Calculated properties

Formula	Space group	Method	Result
tetragonal V2Rh9Al	No. 123	r2SCAN	plasma frequency 4.76 eV; vF,rms 4.33 ×10⁵ m/s; product of resistivity and mean free path 10.0 ×10⁻¹⁶ Ω m²; lowest plasma frequency ωp 3.79 eV; ωp,max 5.18 eV; ρλ along the most favorable axis 8.49 ×10⁻¹⁶ Ω m²
MnSe	P63mc	r2SCAN	net spin moment 0.0 Bohr magnetons per atom
tetragonal ScAg2Sb	No. 123	r2SCAN	C_abs/V of a small sphere in water (400–700 nm) 16 μm²/μm³; C_abs/V of a small sphere in water (700–1350 nm) 5.9 μm²/μm³
BaYAgTe2Se	C2/m	r2SCAN+rVV10	C44 23.4 GPa; C55 16.8 GPa; C66 31.0 GPa; C15 1.2 GPa; C25 -0.6 GPa; C35 5.9 GPa
triclinic AuTa2F12	No. 2	r2SCAN+rVV10	splitting between the top valence band and the next same-spin band 0.74 eV; energy separation between the spin-up and spin-down valence-band maxima 0.49 eV
orthorhombic YCoB2	No. 62	r2SCAN + spin-orbit coupling	magnetic anisotropy constant K 0.12 MJ/m³; E_MCA 0.035 meV per magnetic atom
monoclinic SrAu2Sn2	No. 11	r2SCAN	450 nm reflectance 46 %; 550 nm reflectance 47 %; 633 nm reflectance 58 %; 650 nm reflectance 60 %
Sr5Se7	P-1	r2SCAN+rVV10	calculated direct band gap 1.98 eV